{"compound": "Na2ZnBr4", "space_group": "Pnma, no. 62", "method": "r²SCAN+rVV10 and r²SCAN", "electron Frohlich coupling": 2.14, "electron polaron binding [meV]": 55, "electron polaron mass [m_e]": 0.56, "hole Frohlich coupling": 4.76, "hole polaron binding [meV]": 127, "mean longitudinal polar phonon [meV]": 25}